DFT results

α-alumina (R-3c), F-on-O substitution next to a C-on-Al substitution, charge +1, spin 1/2, about C1 symmetry, nucleus: Al with 6 O at 1.77 to 2.15 Å, 3.12 Å from the atom with the most spin / r2SCAN on HSE06 geometries / aluminum-27 nuclear quadrupole coupling eQV_zz/h: 7.29 MHz / net unpaired spin inside the atomic Voronoi polyhedron: 0.007 electrons
aluminum nitride (AlN), N-site vacancy next to a Be-on-Al substitution, charge +1, spin 1/2, about Cs symmetry, nucleus: Al with 3 N at 1.84 to 1.85 Å, with the most spin, mean of 2 alike / r2SCAN on HSE06 geometries / aluminum-27 nuclear quadrupole coupling eQV_zz/h: 20.3 MHz / net unpaired spin inside the atomic Voronoi polyhedron: 0.241 electrons